Calculated properties

Formula  Functional  Remark  Static dielectric constant
amorphous Nb2O5-doped Ta2O5 (6 mol% Nb2O5)  r2SCAN  a learned potential made the glass  19.642
amorphous Si0.49C0.13N0.18H0.2 (1.963 g/cc)  r2SCAN  a learned potential made the glass  10.304